Computed values

Formula & Functional & Remark & log10 of the reverse rate coefficient in s⁻¹ per surface site at 300 °C, for unit coverages of the reacting species \\
\hline
reaction Ru(EtCp)* → Ru(cyclo[C(CHCH3)CHCHCHCH])* + H* on Ru(10-11) & harmonic transition-state theory on RPBE//rev-vdW-DF2 & an adsorbate's ring lies on the surface, and has nearly left its metal & 7.4 \\
Co(0001) surface reaction step Al(CH$_{3}$)$_{3}$(s) + CoCl$_{2}$(s) → Al(CH$_{3}$)$_{3}$Cl(s) + CoCl(s), with (s) denoting an adsorbed surface species & harmonic transition-state theory on rev-vdW-DF2 & this method missed its lab check on barriers; a bond is so stretched that an adsorbate may be little more than its pieces; only an estimate, as no saddle converged; a reactant or product has no intact minimum & -2.8 \\
reaction Mo(cyclo[CCHCHCHCH])(Cp)* → Mo(Cp)* + cyclo[CCHCHCHCH]* on Mo/N-terminated β-Mo2N(001) & harmonic transition-state theory on optB88-vdW//rev-vdW-DF2 & the same calculation in rev-vdW-DF2 missed its lab check on barriers; the saddle has no imaginary mode on a rigid slab; the barrier may be too low, as DFT didn't follow the whole path; the barrier may be far too high, as the path may not begin at the reactant's lowest pose & 3.9 \\
the reaction ZnI* → Zn* + I* on Mo(110) & harmonic transition-state theory on r²SCAN+rVV10//rev-vdW-DF2 & the same calculation in rev-vdW-DF2 missed its lab check on barriers & 9.6 \\